Computed values

With rev-vdW-DF2, we obtain for Hf3S2Se2Te2 in C2/m (remark: doubtful: the average over energy may be far from the value at the Fermi level itself, and can even change the other way) a density of states within about 0.2 eV of the Fermi level of 0.088 states/eV per atom.
With rev-vdW-DF2, we obtain for B27 TiSi(001) surface (d_slab = 5.0 Å) a density of states within about 0.2 eV of the Fermi level of 1.223 states/eV per atom.
With r²SCAN, we obtain for TiMoN in Imma a density of states within about 0.2 eV of the Fermi level of 0.576 states/eV per atom.
With PBE+D3(BJ), we obtain for 2H-VS2 a density of states within about 0.2 eV of the Fermi level of 0.464 states/eV per atom, a spin polarisation near the Fermi level of -33.79 % and a largest spin moment on one atom of 0.700 μB.